Calculated properties

Crystal, Case, Functional, Remark, Result
the reaction Ru(C2H5)Cp(CO)2* → Ru(CH3CH)Cp(CO)2* + H* on Ru(10-11), -, harmonic transition-state theory on optB88-vdW//rev-vdW-DF2, the same calculation in rev-vdW-DF2 missed its lab check on barriers, "log10 of the forward rate constant in s⁻¹ at 200 °C 9.3; log10 of the forward rate constant in s⁻¹ at 300 °C 10.0; log10 of the forward rate constant in s⁻¹ at 400 °C 10.5; common logarithm of the rate constant of the back reaction in s⁻¹ per site, at 300 °C and unit coverages -3.6; log10 of the probability of reaction per surface impingement from the gas at 300 °C 0.0"
the reaction H2* → 2 H* on Mo(110) precovered with 5.3 Cl per nm², 1.12 nm² cell, harmonic transition-state theory on RPBE//rev-vdW-DF2, "the reactant is unbound in this method, so this means little", log10 of the forward rate constant in s⁻¹ at 200 °C 12.5; log10 of the forward rate constant in s⁻¹ at 300 °C 12.6; log10 of the forward rate constant in s⁻¹ at 400 °C 12.6